Compound  Space group  Case  Functional  Remark  Seebeck coefficient at 900 K (doping 1e+18 per cm³) [μV/K]  Seebeck coefficient at 900 K (doping 1e+19 per cm³) [μV/K]  Seebeck coefficient at 900 K (doping 1e+20 per cm³) [μV/K]  Seebeck coefficient at 900 K (doping 1e+21 per cm³) [μV/K]
TlVO$_3$  Pbcm  holes  r2SCAN with spin–orbit coupling  -  811  613  414  216
AgGeNbO5  C2/c  holes  HSE06 with spin–orbit coupling  The holes are so heavy that they may hop rather than move in bands, which the calculation assumes  825  627  428  228
Bi$_4$O$_4$Se$_3$  Amm2  free carriers (electrons)  r2SCAN with spin–orbit coupling  The undoped crystal's own electrons and holes change the coefficient by 10 μV/K or more up to 10¹⁹ per cm³ at 600 K and up to 10²⁰ at 900 K, and the second set's often at heavier doping and lower temperature too. Those values, of which some even have their sign reversed, hang on the gap, and on giving electrons and holes the same relaxation time. r2SCAN usually makes a gap too narrow. HSE06 gives these bands a gap of 0.71 eV  74  -44  -234  -98
Hg3Te2Cl2  I213  electrons  HSE06 with spin–orbit coupling  -  -660  -462  -268  -104